Calculated properties

| crystal | case | theory | remark | result |
|---|---|---|---|---|
| amorphous SiO2 with 4.1×10¹⁴ OH/cm² | reaction OH* + CF3C2H4SH → C3H4F3S* + H2O, 1.45 nm² cell | optB88-vdW//r2SCAN+rVV10 | r2SCAN+rVV10 missed its lab check on barriers; an unconfirmed saddle; one patch of a glass that a learned potential made; the slab has a lower form | E_a from the adsorbed state 1.44 eV; E_TS relative to the separated reactants 0.49 eV |
| otherwise H-terminated Si(110) | reaction H2S(g) → SH* + H* (dissociative adsorption) at two bonded surface atoms (bare Si and bare Si), 1.25 nm² cell | HSE06-D3(BJ)//r2SCAN+rVV10 with a CCSD(T) cluster correction | r2SCAN+rVV10 missed its lab check on barriers | activation barrier from the adsorbed state 0.29 eV; E_TS relative to separated reactants -0.52 eV; activation energy of the reverse reaction 2.26 eV |